Simulation summary

formula; space group; method; remark; ΔE_f [eV atom⁻¹]
BaMgCu2; R-3m; PBEsol; -; -0.03
Sn2AsPS6; R3; PBEsol; doubtful: it includes the strain energy of another functional's geometry; -0.24
ZrTiCSe; P-6m2; HSE06; doubtful: it includes the strain energy of another functional's geometry; -1.29
cubic In2NiPd; Fm-3m, #225; HSE06; doubtful: it includes the strain energy of another functional's geometry; -0.44
AgGaSSe; I212121; OFR2; -; -0.53
monoclinic YAcNa2S4; P2/m, #10; r2SCAN+D3(BJ); -; -2.19
orthorhombic RbKGeAs2; Ima2, #46; AM05; doubtful: it includes the strain energy of another functional's geometry; -0.44
Bi2CuO4; P4/ncc; HSE06; not the ground state; -1.02
monoclinic Ga6InP4Sb3; Cm, #8; HSE06; -; -0.32
half-Heusler IrZrSb; -; HSE06; -; -1.24
tetragonal PdMoZrHf; P4mm, #99; r2SCAN; -; -0.44
orthorhombic TiWSi; Pmmn, #59; PBEsol; -; -0.51